Calculated properties

wurtzite aluminum nitride (space group P6₃mc), N interstitial, charge -2, spin 1/2, about Cs symmetry, nucleus: Al with 4 N at 1.77 to 1.90 Å, 3.1 Å from the atom with the most spin by PBEsol on HSE06 geometries (remark: this charge is never the stable one) -> Voronoi spin population of the atom 0.010 electrons